Task: estimate the optB88-vdW//r²SCAN+rVV10 result for the reaction HfCl4 → HfCl3* + Cl* at a full inhibitor layer of aniline (bound by aniline + OH* → C6H6N* + H2O; 4.3 per nm²), less one molecule per cell, on OH-terminated amorphous InGaZnO4 (6.9 OH nm⁻²) (1.16 nm² cell) (remark: not checked against measurements; from a constrained structure, not a true saddle; one patch of a glass that a learned potential made; the slab has a lower form).
Answer: TS energy relative to separated reactants -0.52 eV, ETS − EIS, with the adsorbed state as initial state (IS) 0.80 eV and inhibitor-induced shift in transition-state energy (inhibited minus uninhibited surface, each at its best site) 1.17 eV

Q: What does optB88-vdW//r²SCAN+rVV10 give for the reaction Ta(NMe2)5 → Ta(NMe2)4* + NMe2* (Ta(NMe2)5 = pentakis(dimethylamido)tantalum) at a full inhibitor layer of acetylacetone (enol) (bound by Hacac → C5H7O2* + ½ H2; 2.5 per nm²), less one molecule per cell, on bare Ru(0001) surface (1.57 nm² cell) (remark: not checked against measurements)?
A: The TS energy relative to separated reactants is 1.37 eV, the ETS − EIS, with the adsorbed state as initial state (IS) is 2.64 eV and the inhibitor-induced shift in transition-state energy (inhibited minus uninhibited surface, each at its best site) is 2.91 eV.

Task: estimate the rev-vdW-DF2//r²SCAN+rVV10 result for the reaction HfCp(NMe2)3 → C11H22HfN3* + H* (by C-H scission; HfCp(NMe2)3 = (cyclopentadienyl)tris(dimethylamido)hafnium) at a full inhibitor layer of octylphosphonic acid (bound by OctPO3H2 → PC8H18O3* + ½ H2; 5.4 per nm²), less one molecule per cell, on bare W(110) surface (1.48 nm² cell) (remark: not checked against measurements; a surface atom is drawn up, over an unknown barrier; from a constrained structure, not a true saddle; the reference layer relaxed to a lower form).
Answer: TS energy relative to separated reactants 8.19 eV, ETS − EIS, with the adsorbed state as initial state (IS) 8.81 eV and inhibitor-induced shift in transition-state energy (inhibited minus uninhibited surface, each at its best site) 10.86 eV

Task: estimate the optB88-vdW//r²SCAN+rVV10 result for the reaction O-H* + RuCpEt(CO)2 → O-Ru(C5H5)(CO)2* + C2H6 (RuCpEt(CO)2 = dicarbonyl(cyclopentadienyl)(ethyl)ruthenium) at a full inhibitor layer of acetic acid (bound by AcOH + OH* → C2H3O2* + H2O; 0.7 per nm²) on methylated amorphous SiO2 (a model of SiOCH), with 2.8 Si-CH3 and 1.4 OH per nm² (1.45 nm² cell) (remark: not checked against measurements; one patch of a glass that a learned potential made; the slab may have a lower form).
Answer: TS energy relative to separated reactants 1.43 eV, ETS − EIS, with the adsorbed state as initial state (IS) 2.18 eV, inhibitor-induced shift in transition-state energy (inhibited minus uninhibited surface, each at its best site) 0.86 eV, final-state energy with products adsorbed, relative to reactants at infinite separation -0.41 eV and ΔE_rxn (separated reactants → separated products) -0.06 eV

Q: What does rev-vdW-DF2 on r²SCAN+rVV10 geometries give for the reaction Si-C + HCl → Si-Cl + H-C of one molecule with one Si-C bond in CH2-bridged OSG (SiCOH) with CH2 at 25% of the bridging sites (modeled as Si32C16O48H32) (at one 1.84 Å bond picked as typical, with the attacked Si bonded to 3 O and 1 C, and the leaving C to 2 H and 2 Si at angles of 105°, 106° and 132° to the bond) (remark: barely checked against measurements; the glass is a bond-switching model; probably about 0.2 eV too low, to judge by coupled cluster on molecules)?
A: The saddle-point energy (isolated molecule + pristine glass taken as zero) is 1.74 eV and the Ea (from the molecule's lowest state next to the bond) is 2.10 eV.

Task: estimate the r²SCAN+rVV10 result for the reaction Si-O + H2 → Si-H + H-O of one molecule with one Si-O bond in Si22C22O33H66 supercell representing low-k OSG (SiCOH) with one terminal methyl per Si (at one 1.64 Å bond picked as typical, with the attacked Si bonded to 2 O and 2 C, and the leaving O to 2 Si at an angle of 149° to the bond) (remark: barely checked against measurements; the glass is a bond-switching model; probably about 0.2 eV too low, to judge by coupled cluster on molecules).
Answer: saddle-point energy (isolated molecule + pristine glass taken as zero) 2.71 eV and Ea (from the molecule's lowest state next to the bond) 2.68 eV

Task: estimate the rev-vdW-DF2//r²SCAN+rVV10 result for the reaction RuCp2 → C10H9Ru* + H* (by C-H scission, on the surface's metal atoms; RuCp2 = bis(cyclopentadienyl)ruthenium) at a full inhibitor layer of aniline (bound by aniline → C6H6N* + ½ H2; 4.5 per nm²), less one molecule per cell, on pristine TiN(100) (1.78 nm² cell) (remark: not checked against measurements; an unconfirmed saddle).
Answer: TS energy relative to separated reactants 0.08 eV, ETS − EIS, with the adsorbed state as initial state (IS) 1.22 eV and inhibitor-induced shift in transition-state energy (inhibited minus uninhibited surface, each at its best site) -0.75 eV

Task: estimate the rev-vdW-DF2//r²SCAN+rVV10 result for the reaction Hf(NMe2)4 → Hf(NMe2)3* + NMe2* (Hf(NMe2)4 = tetrakis(dimethylamido)hafnium) at a full inhibitor layer of aniline (bound by aniline → C6H6N* + H*; 4.5 per nm²) on bare C54-phase TiSi2(001) (1.57 nm² cell) (remark: not checked against measurements; from a constrained structure, not a true saddle; other bonds change too; the slab has a lower form).
Answer: TS energy relative to separated reactants 4.38 eV, ETS − EIS, with the adsorbed state as initial state (IS) 4.91 eV and inhibitor-induced shift in transition-state energy (inhibited minus uninhibited surface, each at its best site) 6.99 eV

Task: estimate the rev-vdW-DF2//r²SCAN+rVV10 result for the reaction [C5H13O2Si]* + Ru(EtCp)2 → EtCp* + [C5H13O2Si]Ru(EtCp)* (Ru(EtCp)2 = bis(ethylcyclopentadienyl)ruthenium) at a full inhibitor layer of trimethoxy(propyl)silane (bound by Si(nPr)(OMe)3 → SiC5H13O2* + CH2O* + ½ H2; 2.0 per nm²) on bare Mo(110) surface (1.54 nm² cell) (remark: not checked against measurements; from a constrained structure, not a true saddle).
Answer: TS energy relative to separated reactants 3.47 eV and ETS − EIS, with the adsorbed state as initial state (IS) 4.16 eV

Q: What does r²SCAN on r²SCAN+rVV10 geometries give for the reaction Al-O + H2 → Al-H + H-O of one molecule with one Al-O bond in non-crystalline Al2O3 (at one 1.83 Å bond picked as typical, with the attacked Al bonded to 5 O, and the leaving O to 3 Al at angles of 98° and 107° to the bond) (remark: barely checked against measurements; a learned potential made the glass; probably about 0.2 eV too low, to judge by coupled cluster on molecules; the search is unsure in glasses with a metal)?
A: The saddle-point energy (isolated molecule + pristine glass taken as zero) is 2.71 eV.

Q: What does optB88-vdW//r²SCAN+rVV10 give for the reaction Hf(NMe2)4 → Hf(NMe2)3* + NMe2* (Hf(NMe2)4 = tetrakis(dimethylamido)hafnium) at a full inhibitor layer of acetylacetone (enol) (bound by Hacac → C5H7O2* + ½ H2; 2.7 per nm²) on bare Co(0001) surface (1.47 nm² cell) (remark: not checked against measurements; a structure isn't fully relaxed; from a constrained structure, not a true saddle)?
A: The TS energy relative to separated reactants is 2.70 eV and the ETS − EIS, with the adsorbed state as initial state (IS) is 3.60 eV.

Task: estimate the PBE0-D3(BJ) on r²SCAN+rVV10 geometries result for the reaction Si-F + H2O → Si-OH + HF of one molecule with one Si-F bond in fluorosilicate glass (SiOF) with 7 atomic percent fluorine (model composition Si36F8O68) (at one 1.59 Å bond picked for a low transition state, with the attacked Si bonded to 1 F and 3 O, and the leaving F to 1 Si) (remark: barely checked against measurements; the glass is a bond-switching model; probably about 0.2 eV too low, to judge by coupled cluster on molecules).
Answer: saddle-point energy (isolated molecule + pristine glass taken as zero) 0.83 eV and Ea (from the molecule's lowest state next to the bond) 1.15 eV

Task: estimate the r²SCAN+rVV10 result for the reaction [C11H19O2]* + Hf(NMe2)4 → NMe2* + [C11H19O2]Hf(NMe2)3 (Hf(NMe2)4 = tetrakis(dimethylamido)hafnium) at a full inhibitor layer of 2,2,6,6-tetramethyl-3,5-heptanedione (enol) (bound by Hthd + NH2* → C11H19O2* + NH3; 1.7 per nm²), less one molecule per cell, on amorphous Si3N4 film surface with NH2 and NH site densities of 4.3 and 4.3 nm⁻², respectively (1.16 nm² cell) (remark: not checked against measurements; from a constrained structure, not a true saddle; its edge-sharing tetrahedra may be unusually reactive; one patch of a glass that a learned potential made; other bonds change too; the reference layer relaxed to a lower form; the slab has a lower form).
Answer: TS energy relative to separated reactants 4.03 eV and ETS − EIS, with the adsorbed state as initial state (IS) 5.08 eV

Task: estimate the HSE06-D3(BJ)//r²SCAN+rVV10 result for the reaction [C2H3O2]* + MoCl5 → Cl* + [C2H3O2]MoCl4* at a full inhibitor layer of acetic acid (bound by AcOH + OH* → C2H3O2* + H2O; 4.1 per nm²), less one molecule per cell, on OH-terminated amorphous TiO2 (4.1 OH nm⁻²) (1.46 nm² cell) (remark: not checked against measurements; an unconfirmed saddle; one patch of a glass that a learned potential made; other bonds change too).
Answer: TS energy relative to separated reactants -0.13 eV and ETS − EIS, with the adsorbed state as initial state (IS) 1.25 eV

Task: estimate the rev-vdW-DF2//r²SCAN+rVV10 result for the reaction [C5H7O2]* + MoCl5 → Cl* + [C5H7O2]MoCl4* at a full inhibitor layer of acetylacetone (enol) (bound by Hacac + OH* → C5H7O2* + H2O; 3.1 per nm²) on amorphous Ta2O5 with 4.7 OH per nm² (1.27 nm² cell) (remark: not checked against measurements; a higher saddle may lie on the way; an unconfirmed saddle; one patch of a glass that a learned potential made; the slab has a lower form).
Answer: TS energy relative to separated reactants 0.56 eV and ETS − EIS, with the adsorbed state as initial state (IS) 1.41 eV

Q: What does r²SCAN+rVV10 give for the reaction La-O + H2O → La-OH + H-O of one molecule with one La-O bond in non-crystalline La2Si2O7 (at one 2.75 Å bond picked for a low transition state, with the attacked La bonded to 8 O, and the leaving O to 1 Si and 2 La at angles of 92° and 98° to the bond) (remark: barely checked against measurements; a learned potential made the glass; other bonds change too; probably about 0.2 eV too low, to judge by coupled cluster on molecules; the search is unsure in glasses with a metal; the attacked bond doesn't fully break; the product is barely a minimum)?
A: The saddle-point energy (isolated molecule + pristine glass taken as zero) is -0.79 eV and the Ea (from the molecule's lowest state next to the bond) is 0.14 eV.